First-principles data

MgCdZnSe3 (space group Imm2), (010) surface, 8.3 Å film by r2SCAN meta-GGA -> E_vac − E_VBM 6.11 eV
Ba2BiI (space group R-3m), La_Ba, 1/14 substitution by PET-OMAD-S+D3(BJ) (machine-learned potential) -> substitutional energy 0.75 eV
LaCo2AsN (space group Cmcm), (100) surface plane, 7.5 Å slab by WC -> magnetic moment 0.13 μB per atom
KClF2 (space group R-3m), (11-20) surface, 13.0 Å film by DFT-LDA -> electron affinity χ 3.38 eV